{"formula": "hexagonal GaN", "case": "(Ca_Ga + Cd_Ga) complex, charge -1, spin 1/2, about Cs symmetry, nucleus: Ga with 4 N at 1.90 to 1.94 Å, 1.9 Å from the atom with the most spin, mean of 2 alike", "xc": "r2SCAN on HSE06 geometries", "remark": "the isotropic part lacks core polarization; in a test radical the isotropic part was over 25% off the all-electron value", "A_iso(⁶⁹Ga) [MHz]": -87.7, "axial hyperfine coupling constant b of ⁶⁹Ga (with A∥ = a + 2b) [MHz]": -1.65}
{"formula": "ZrSiO4", "sg": "I41/amd", "case": "Al on Si's site next to a vacancy of O, charge +2, spin 1/2, about C1 symmetry, nucleus: Zr with 8 O at 2.13 to 2.32 Å, 4.73 Å from the atom with the most spin", "xc": "PBEsol on HSE06 geometries", "remark": "the isotropic part lacks core polarization", "⁹¹Zr dipolar hyperfine term T (A∥ = a_iso + 2T) [MHz]": -0.64}